compound & system & theory & remark & result \\
\hline
In-Ga-O in the amorphous phase (In:Ga at. ratio 3:1) & O atom (bonded to 3 In and 1 Ga; to 2 In and 1 Ga without the defect; 2.56 Å from the defect) at an O vacancy holding one H (charge +1; as H on metal; the missing O was bonded to 3 In and 1 Ga; nearest metals Ga at 2.0 Å, In at 2.1 Å, In at 2.2 Å, In at 2.4 Å and In at 3.6 Å) & r2SCAN meta-GGA & such values missed their lab check; a learned potential made the glass & ¹⁷O quadrupole coupling constant (C_Q) 2.81 MHz; quadrupolar asymmetry 0.76 \\
hydroxylated cubic bixbyite In$_2$O$_3$(111) with 3.4 bridging OH groups per nm² & reaction O-H* + SiH2(NEt2)2 → O-SiH2(NEt2)* + HNEt2 (first ligand exchange), 1.78 nm² supercell & HSE06-D3(BJ)//r2SCAN+rVV10 & r2SCAN+rVV10 missed its lab check on barriers; no saddle was found; the barrier from the intact adsorbed state is unknown & overall activation energy, largest rise from any state to a later one, with desorption included 0.25 eV \\